Computed values

A 2D slab of Hf3S4SeTe was studied in HSE06@PBE, where its ionization potential equals 6.2 eV.

AgBaFTe (space group No. 129) (on the lattice of EuAgTeF) was studied in SevenNet-l3i5 (machine-learned potential), where its shear modulus (Hill average) equals 21.08 GPa, its Young's modulus (Hill average) equals 57.34 GPa, its elastic constant C11 equals 106.4 GPa, its elastic constant C12 equals 57.24 GPa, its elastic constant C13 equals 59.98 GPa and its elastic constant C33 equals 68.65 GPa.